DFT results

harmonic transition-state theory on r2SCAN+rVV10//rev-vdW-DF2 predicts that the reaction Mo(C6H6)2* → Mo(cyclo[CCHCHCHCHCH])(C6H6)* + H* on Mo(110) precovered with 11.4 O per nm² (supercell area of 1.75 nm²) (remark: the same calculation in rev-vdW-DF2 missed its lab check on clean surfaces' barriers; includes a transfer of charge that depends on the cell, and is probably overstated; the layer has a lower arrangement that the search missed; the barrier may be too high, as the path starts above the reactants' lowest state; the layer rearranges into a higher form than its reference, and a lower one may exist) has a base-10 logarithm of the forward reaction rate constant in s⁻¹ at 200 °C of 1.3, a base-10 logarithm of the forward reaction rate constant in s⁻¹ at 300 °C of 3.3 and a base-10 logarithm of the forward reaction rate constant in s⁻¹ at 400 °C of 4.7.
harmonic transition-state theory on rev-vdW-DF2 gives the dissociation of SiH2F* into SiHF* and H* on Si-terminated hexagonal MoSi2(10-11) (remark: this method missed its lab check on barriers; the surface itself rearranges; a pose with a barely broken bond is lower) a base-10 logarithm of the forward reaction rate constant in s⁻¹ at 200 °C of 13.0, a base-10 logarithm of the forward reaction rate constant in s⁻¹ at 300 °C of 13.1 and a base-10 logarithm of the forward reaction rate constant in s⁻¹ at 400 °C of 13.1.
harmonic transition-state theory on RPBE//rev-vdW-DF2 gives CCHCCHC(ads) → CCHC(ads) + CHC(ads) on Ru(0001) a base-10 logarithm of the forward reaction rate constant in s⁻¹ at 200 °C of 1.3, a base-10 logarithm of the forward reaction rate constant in s⁻¹ at 300 °C of 3.5, a base-10 logarithm of the forward reaction rate constant in s⁻¹ at 400 °C of 5.0 and a log10 of the backward rate constant in site⁻¹ s⁻¹ at 300 °C and unit coverages of 3.7.
harmonic transition-state theory on rev-vdW-DF2 predicts that cyclo[CCCHCHCHCH]_ad → CCHCHCHCHC_ad on the (111) surface of Ir (remark: this method missed its lab check on barriers) has a base-10 logarithm of the forward reaction rate constant in s⁻¹ at 200 °C of 3.3, a base-10 logarithm of the forward reaction rate constant in s⁻¹ at 300 °C of 5.1, a base-10 logarithm of the forward reaction rate constant in s⁻¹ at 400 °C of 6.3 and a log10 of the reverse rate constant in s⁻¹ at 300 °C of 0.7.
harmonic transition-state theory on r2SCAN+rVV10//rev-vdW-DF2 gives NH2(ads) → NH(ads) + H(ads) on HfN(100) with mixed Hf/N termination (remark: the same calculation in rev-vdW-DF2 missed its lab check on barriers; the program warned about an electronic state) a base-10 logarithm of the forward reaction rate constant in s⁻¹ at 200 °C of -4.7, a base-10 logarithm of the forward reaction rate constant in s⁻¹ at 300 °C of -1.5, a base-10 logarithm of the forward reaction rate constant in s⁻¹ at 400 °C of 0.8 and a log10 of the backward rate constant in site⁻¹ s⁻¹ at 300 °C and unit coverages of 0.0.
harmonic transition-state theory on RPBE//rev-vdW-DF2 predicts that the H-transfer step from adsorbed C2H2 to the Co(0001) surface, C2H2* → CHC* + H* has a base-10 logarithm of the forward reaction rate constant in s⁻¹ at 200 °C of 3.3, a base-10 logarithm of the forward reaction rate constant in s⁻¹ at 300 °C of 5.2, a base-10 logarithm of the forward reaction rate constant in s⁻¹ at 400 °C of 6.4, a log10 of the backward rate constant in site⁻¹ s⁻¹ at 300 °C and unit coverages of 7.2 and a reactive sticking coefficient at 300 °C (log10) of 0.0.
harmonic transition-state theory on r2SCAN+rVV10//rev-vdW-DF2 gives the reaction WO2(C2H4)Cl* → WO2Cl* + C2H4* on W(110) (remark: the same calculation in rev-vdW-DF2 missed its lab check on barriers) a base-10 logarithm of the forward reaction rate constant in s⁻¹ at 200 °C of 3.4, a base-10 logarithm of the forward reaction rate constant in s⁻¹ at 300 °C of 5.1, a base-10 logarithm of the forward reaction rate constant in s⁻¹ at 400 °C of 6.3 and a log10 of the backward rate constant in site⁻¹ s⁻¹ at 300 °C and unit coverages of 1.6.
harmonic transition-state theory on r2SCAN+rVV10//rev-vdW-DF2 predicts that the elementary step CH3Cl* + * → CH3* + Cl* on NiSi2(111) with Si termination (remark: the same calculation in rev-vdW-DF2 missed its lab check on barriers) has a base-10 logarithm of the forward reaction rate constant in s⁻¹ at 200 °C of 3.0, a base-10 logarithm of the forward reaction rate constant in s⁻¹ at 300 °C of 4.5, a base-10 logarithm of the forward reaction rate constant in s⁻¹ at 400 °C of 5.6, a log10 of the backward rate constant in site⁻¹ s⁻¹ at 300 °C and unit coverages of -15.7 and a reactive sticking coefficient at 300 °C (log10) of -7.7.
harmonic transition-state theory on optB88-vdW//rev-vdW-DF2 gives the reaction Ta(Cp)* → Ta* + (Cp)* on Si-terminated TaSi2(10-12) (remark: the same calculation in rev-vdW-DF2 missed its lab check on barriers; the saddle has no imaginary mode on a rigid slab; DFT didn't follow the whole path) a base-10 logarithm of the forward reaction rate constant in s⁻¹ at 200 °C of -13.4, a base-10 logarithm of the forward reaction rate constant in s⁻¹ at 300 °C of -8.7 and a base-10 logarithm of the forward reaction rate constant in s⁻¹ at 400 °C of -5.4.
harmonic transition-state theory on r2SCAN+rVV10//rev-vdW-DF2 predicts that CHCH2CCCH(ads) → CH2CCCH(ads) + CH(ads) on Rh(211) (remark: the same calculation in rev-vdW-DF2 missed its lab check on barriers; the slab's lower magnetic state isn't used) has a base-10 logarithm of the forward reaction rate constant in s⁻¹ at 200 °C of 6.4, a base-10 logarithm of the forward reaction rate constant in s⁻¹ at 300 °C of 7.6, a base-10 logarithm of the forward reaction rate constant in s⁻¹ at 400 °C of 8.5 and a log10 of the backward rate constant in site⁻¹ s⁻¹ at 300 °C and unit coverages of -0.1.
harmonic transition-state theory on rev-vdW-DF2 predicts that Co(CH2CHCH2)(CO)2(ads) → Co(CO)2(ads) + CH2CHCH2(ads) on mixed-terminated (Al/Co) CoAl(110) (remark: this method missed its lab check on barriers; no saddle was found on the path) has a base-10 logarithm of the forward reaction rate constant in s⁻¹ at 200 °C of 4.7, a base-10 logarithm of the forward reaction rate constant in s⁻¹ at 300 °C of 6.3, a base-10 logarithm of the forward reaction rate constant in s⁻¹ at 400 °C of 7.5 and a log10 of the backward rate constant in site⁻¹ s⁻¹ at 300 °C and unit coverages of 5.1.
harmonic transition-state theory on optB88-vdW//rev-vdW-DF2 gives NH3(ads) → NH2(ads) + H(ads) on NiSi(111) with mixed Ni/Si termination (remark: the same calculation in rev-vdW-DF2 missed its lab check on barriers) a base-10 logarithm of the forward reaction rate constant in s⁻¹ at 200 °C of 6.7, a base-10 logarithm of the forward reaction rate constant in s⁻¹ at 300 °C of 7.6, a base-10 logarithm of the forward reaction rate constant in s⁻¹ at 400 °C of 8.3, a log10 of the backward rate constant in site⁻¹ s⁻¹ at 300 °C and unit coverages of 1.1 and a reactive sticking coefficient at 300 °C (log10) of 0.0.
harmonic transition-state theory on optB88-vdW//rev-vdW-DF2 gives the reaction Ti(N(CH3)2)2Cl2* → Ti(N(CH3)2)Cl2* + N(CH3)2* on Si-terminated C54-TiSi2(111) (remark: the same calculation in rev-vdW-DF2 missed its lab check on barriers) a base-10 logarithm of the forward reaction rate constant in s⁻¹ at 200 °C of 10.0, a base-10 logarithm of the forward reaction rate constant in s⁻¹ at 300 °C of 10.6, a base-10 logarithm of the forward reaction rate constant in s⁻¹ at 400 °C of 11.1, a log10 of the backward rate constant in site⁻¹ s⁻¹ at 300 °C and unit coverages of 9.6 and a reactive sticking coefficient at 300 °C (log10) of 0.0.
harmonic transition-state theory on RPBE//rev-vdW-DF2 gives the formation of Rh(CH3CH(CH2)CH3)(PF3)2* and Al(CH3CH(CH2)CH3)2Cl* from Rh(PF3)2* and Al(CH3CH(CH2)CH3)3Cl* on the Al/Rh-terminated RhAl(110) slab a log10 of the forward rate constant in s⁻¹ at 200 °C, per site at unit coverages of -3.5, a log10 of the forward rate constant in s⁻¹ at 300 °C, per site at unit coverages of -0.7 and a log10 of the forward rate constant in s⁻¹ at 400 °C, per site at unit coverages of 1.3.
harmonic transition-state theory on r2SCAN+rVV10//rev-vdW-DF2 predicts that the reaction Mo(N(CH3)2)* → Mo(CH3NCH2)* + H* on Mo/N-terminated β-Mo2N(001) (remark: the same calculation in rev-vdW-DF2 missed its lab check on barriers; the barrier may be too low, as DFT didn't follow the whole path) has a base-10 logarithm of the forward reaction rate constant in s⁻¹ at 200 °C of 6.0, a base-10 logarithm of the forward reaction rate constant in s⁻¹ at 300 °C of 7.4, a base-10 logarithm of the forward reaction rate constant in s⁻¹ at 400 °C of 8.4 and a log10 of the backward rate constant in site⁻¹ s⁻¹ at 300 °C and unit coverages of 4.4.
harmonic transition-state theory on optB88-vdW//rev-vdW-DF2 gives CH2C(ads) → CHC(ads) + H(ads) on CoSi2(110) with mixed Co/Si termination (remark: the same calculation in rev-vdW-DF2 missed its lab check on barriers) a base-10 logarithm of the forward reaction rate constant in s⁻¹ at 200 °C of 0.0, a base-10 logarithm of the forward reaction rate constant in s⁻¹ at 300 °C of 2.3, a base-10 logarithm of the forward reaction rate constant in s⁻¹ at 400 °C of 3.9 and a log10 of the backward rate constant in site⁻¹ s⁻¹ at 300 °C and unit coverages of 6.0.